At the PBEsol+U+V level, triclinic LiMn11Ge11O32(CO4) [P1] (element: Mn) shows a mean Hubbard parameter U from linear-response calculations of 6.70 eV, an average intersite interaction V with the ligands from linear-response theory of 0.88 eV and a d-orbital contribution to the valence band maximum from PBEsol+U+V of 27 %.